With DFT (LDA), we obtain for copper substituting for aluminum (CuAl) in Al2Ni5Ge (C2/m) (1 in 8) (remark: doubtful: it includes the strain energy of another functional's geometry) a ΔE_sub of 0.73 eV.

Calculations on a neutral copper vacancy (VCu) (site 1 of 7) in SnZnCu14 (Amm2) (48-atom cell, from the pure elements) with DFT-PBEsol yield a formation energy E_f of 1.33 eV.

With MACE-MPA-0 (machine-learned potential), we obtain for a neutral interstitial oxygen atom (O_i) in Zr4Hf4CN7 (Cm) (48-atom cell, from the pure elements) a formation energy E_f of -0.51 eV.

With hybrid DFT (HSE06), we obtain for a neutral selenium vacancy (VSe) (site 2 of 3) in a sheet of MoWSSe3 (36-atom cell) (remark: doubtful) an electron affinity χ of 4.31 eV.

Calculations on the (010) face of CaSr5O6 (C2/m) (5.4 Å film) with vdW-DF3-opt2 yield a calculated minimum vertical band gap of 0.832 eV.

Calculations on carbon substituting for sulfur (CS) in NiAs-type TiS (1 in 18) with DFT (r2SCAN) yield a lattice constant a of 3.268 Å, a lattice parameter c of 6.343 Å, a mean distance between the dopant and its 6 nearest neighbours of 2.257 Å and a relative change in volume per atom of -1.092 %.

With hybrid DFT (HSE06), we obtain for indium substituting for aluminum (InAl) in AlAu (P-6m2) (5.56% In) a DOS within ~0.4 eV of E_F of 0.263 states/eV per atom.

With MACE-MPA-0 (machine-learned potential), we obtain for the (010) face of GeS2 (Fdd2) (20.7 Å film) a surface energy of 0.24 J m⁻².

Calculations on Hf2TaTe6 (C2/m) with r²SCAN+D3(BJ) yield a ΔH_f of -0.75 eV/atom.

Calculations on NiPdCo2 (I-4m2) with hybrid DFT (HSE06) (remark: doubtful: the cells may be in different spin or electronic states, so their differences needn't come from the stated change) yield a DOS within ~0.2 eV of E_F of 0.367 states/eV per atom, a DOS spin polarization near E_F of -51.13 % and a maximum spin magnetic moment on a single atom of 2.208 μ_B.

With r²SCAN+D3(BJ), we obtain for HgZnMg6Se6Te2 (Cm) a directionally averaged hole effective mass (harmonic mean) of 0.362 mₑ.

With DFT (r2SCAN), we obtain for Al3In3As5Sb (P3m1) a lattice constant a of 4.225 Å and a lattice parameter c of 20.72 Å.

Calculations on LaScPtNiZn4 (Amm2) with PBEsol+DMFT yield a maximum PM-phase persistent d-shell moment of 0.019 μ_B, a largest unscreened (instantaneous) d-shell local moment of 0.909 μ_B and a quasiparticle mass enhancement of 1.033.

Calculations on germanium substituting for gallium (GeGa) (site 1 of 2) in PbGa2Br6 (R3) (1 in 8) with r²SCAN+D3(BJ) yield a total magnetic moment per cell of 1 μ_B and a maximum spin magnetic moment on a single atom of 0.256 μ_B.

Calculations on Au7In2Ga2 (C2/m) with HSE12 yield a calculated band gap of 0.00 eV.

With PET-OMat-S (machine-learned potential), we obtain for NiCu5Pt4Ir4 (P1) a K_0 of 213 GPa.

With r²SCAN+D3(BJ), we obtain for Ga2IrO6 (Pnnm) a DOS within ~0.4 eV of E_F of 0.441 states/eV per atom.

Calculations on the (100) face of CrNa2KO4 (I-42m) (14.4 Å film) with HISS yield an ionization energy of 6.47 eV.

With PET-OMat-S (machine-learned potential), we obtain for a neutral iridium vacancy (VIr) (7-fold site) in Ni2Ir7Y3 (C2/m) (36-atom cell, from the pure elements) a formation energy E_f of 2.02 eV.

With r²SCAN+D3(BJ), we obtain for NdTe3 (Cmcm) a DOS within ~0.2 eV of E_F of 0.262 states/eV per atom, a DOS spin polarization near E_F of 25.37 % and a maximum spin magnetic moment on a single atom of 2.783 μ_B.

With r²SCAN-L, we obtain for InZnIr4Sc8 (C2/m) a DOS within ~0.4 eV of E_F of 0.641 states/eV per atom.

Calculations on the (001) face of cotunnite-type MnF2 (Pnma) (10.3 Å film) with DFT (LDA) (remark: not the ground state) yield a magnetic moment of 1.67 Bohr magnetons per atom.

With OFR2, we obtain for Ni3PdGeSi3 (R3) a DOS within ~0.4 eV of E_F of 0.399 states/eV per atom.

With r²SCAN+rVV10, we obtain for GaZr2 (P6_3/mmc) a DOS within ~0.2 eV of E_F of 0.870 states/eV per atom.

Calculations on the (110) face of Al3Ir2La (Cmcm) (18.5 Å film) with DFT (r2SCAN) yield a surface energy of 1.65 J m⁻².

Calculations on bromine substituting for tellurium (BrTe) in AlZr6Te2 (P31m) (1 in 6) with r²SCAN-L (remark: doubtful: it includes the strain energy of another functional's geometry) yield a ΔE_sub of 1.68 eV.

With hybrid DFT (HSE06), we obtain for the (001) surface of Fe2Al (I41/amd) (11.2 Å film) a magnetic moment of 1.78 Bohr magnetons per atom.

With PET-OMAD-S (machine-learned potential), we obtain for Sn4Ag (Ccce) a ΔH_f of -0.01 eV/atom.

Calculations on lithium substituting for magnesium (LiMg) in Au2Mg2Ca (I4/mmm) (1 in 10) with r²SCAN+SOC (remark: doubtful: it includes the strain energy of another functional's geometry) yield a ΔE_sub of 0.07 eV.

With rev-vdW-DF2, we obtain for a free-standing 2D crystal of tolbachite (CuCl2) (5 layers) a mean NN distance of 2.286 Å, a vertical distance between the top and bottom atoms of 25.49 Å and a mean layer spacing of 5.684 Å.

Calculations on InLa3O6 (Cmc2_1) with hybrid DFT (HSE06) yield a lattice constant a of 9.449 Å, a length of lattice vector b of 11.88 Å and a lattice parameter c of 5.825 Å.

With DFT (r2SCAN), we obtain for HgAg2GeTe2S2 (C2) a ΔH_f of -0.19 eV/atom.